Computed values

Compound & Symmetry & Case & Functional & Remark & Result \\
\hline
unmodified AlN (10-10) surface & - & ordered monolayer of the thiol C6H6S (R-SH → RS* + H*, R = phenyl, H* on a surface anion), 2.59 molecules per nm², 2 per cell & rev-vdW-DF2 & not checked against measurements & reaction energy per molecule (from the uncoated surface and the gas, negative if favourable) -3.49 eV; reaction energy per area (from the uncoated surface and the gas, negative if favourable) -9.1 eV/nm² \\
bare TiN(100) & - & N atom (in C12H29N3Ta; bonded to 2 C and Ta, and to Ti of the surface) of the adsorbed product of the step Ta(NtBu)(NEt2)3 → Ta(NtBu)(NEt2)2* + NEt2*, coverage 0.86 per nm² & r2SCAN ΔSCF on r2SCAN+rVV10 geometries & not checked against measurements; the product may have lower forms; the hole is probably overscreened in this small cell & core-level N 1s binding-energy shift (relative to N bonded to 2 C and Ta in gaseous Ta(NtBu)(NEt2)3, after adding the adsorbate-free surface's work function) -0.91 eV; final-state (screening) part of the N 1s shift (relative to N bonded to 2 C and Ta in gaseous Ta(NtBu)(NEt2)3, after adding the adsorbate-free surface's work function) -1.84 eV \\
adsorbed Bi monomer on fully Cl-capped Si(111) (one Cl per topmost Si) & - & - & r2SCAN+rVV10 & this method missed its lab check on metal adatoms; one such structure, met by chance & adsorption energy from the free atom, once it has entered or rearranged the surface -1.085 eV \\
2×1-reconstructed, hydrogen-passivated silicon (001) surface under −3.0% epitaxial strain & - & neutral N atom on Si's site, 2.22 nm² cell & r2SCAN+rVV10 & includes a rearrangement of the surface; the dopant has lost some of that site's bonds & Hirshfeld charge of the N atom (in the second atomic layer) -0.32 e \\
aqueous conversion of [Ru(C2H5O7P2)(OH)(H2O)2] (octahedral, triplet, ligand bound by 1 alcohol O and 2 phosphoryl O, protonated at phosphoryl O ×2) to [Ru(C2H6O7P2)(OH)2(H2O)] (trigonal bipyramidal, singlet, ligand bound by 1 alcohol O and 1 phosphoryl O, protonated at phosphoryl O ×3) & - & balanced by liquid water; ligand, in any protonation state: 1-hydroxyethane-1,1-diphosphonate & ωB97M-V/SMD//B3LYP-D4 with no outer waters & not checked against measurements & standard Gibbs energy change at 25 °C 27.9 kJ/mol \\
interstitially incorporated Nb in amorphous Ru50Zr50 & - & relaxed from the largest voids, mean over sites & PBEsol on r2SCAN geometries & not checked against measurements; a learned potential made the glass; some hops end in hardly any well & solution energy at the easiest hop's saddle (against bulk Nb) 1.84 eV \\
Au & Fm-3m & Be on Au's site at the coherent twin boundary on (111) & r2SCAN (VASP) & this method missed its lab check; a lower structure may be missing & change in the fault energy per 1% of sites (estimated for a dilute random solution) -0.5 mJ/m² \\
clean GaAs(110) slab & - & N atom (in H3N2; bonded to 2 H and N, and to Ga of the surface) of the adsorbed product of the step N2H4 → NHNH2* + H* (N2H4 dissociates at a bond to H), coverage 0.74 per nm² & r2SCAN ΔSCF on r2SCAN+rVV10 geometries & not checked against measurements; the product may have lower forms & core-level N 1s binding-energy shift (relative to N bonded to 2 H and N in gaseous N2H4) -0.67 eV; initial-state part of the N 1s shift (relative to N bonded to 2 H and N in gaseous N2H4) 2.52 eV; final-state (screening) part of the N 1s shift (relative to N bonded to 2 H and N in gaseous N2H4) -3.19 eV \\
NH3* → NH2* + H* over Mo(110) carrying 1.1 PhMe/nm² & - & 1.75 nm² cell & r2SCAN+rVV10//rev-vdW-DF2 & the same calculation in rev-vdW-DF2 missed its lab check on clean surfaces' barriers; the clean surface's cell may differ in width & energy of the transition state less that on the clean surface, both relative to the gas 0.10 eV \\
bond-breaking step Ru(CH2CHCHCH2)(CO)3* → Ru(CH2CHCHCH)(CO)3* + hydrogen adatom on ruthenium (0001) with a preadsorbed CO density of 7.5 nm⁻² & - & 1.59 nm² cell & harmonic transition-state theory on RPBE//rev-vdW-DF2 & may be too fast, as any rise to the separated fragments isn't counted & log10 of the reaction probability per collision from the gas (300 °C, if the layer doesn't block it) -25.1 \\
a-SiO2, surface OH number density = 4.1 per nm² & - & etch step (*O)3SiF + HF(g) → (*O)2SiF2 + *OH (HF breaking the Si-O back bond), at a site where one Si atom starts bonded to F at 1.59, O at 1.60, O at 1.63, O at 1.63 Å, 1.45 nm² cell & transition-state theory on HSE06-D3(BJ)//r2SCAN+rVV10 & r2SCAN+rVV10 missed its lab check on barriers; one patch of a glass that a learned potential made; one site of one small amorphous model; the reference surface relaxed to a lower form; the surface is metastable, as it has a lower form & log10 of the rate constant of crossing the barrier in s⁻¹ (from the adsorbed state, 25 °C) -8.3; log10 of the rate constant of crossing the barrier in s⁻¹ (from the adsorbed state, 250 °C) 0.6; log10 of the rate constant of crossing the barrier in s⁻¹ (from the adsorbed state, 600 °C) 5.4 \\
5-atom Zn cluster on the bare TaC(100) surface & - & lowest form found, unreacted with the surface & DFT-PBEsol & the same calculation in r2SCAN+rVV10 missed its lab check; a larger cell may hold a lower, longer shape & binding energy per atom against isolated adatoms (positive if bound) 0.58 eV; energy to detach one atom as an isolated adatom 0.66 eV; energy per atom relative to the bulk metal 0.35 eV; binding energy per atom against free atoms (positive if bound) 1.23 eV; energy to split into adsorbed clusters of 3 and 2 atoms 0.89 eV \\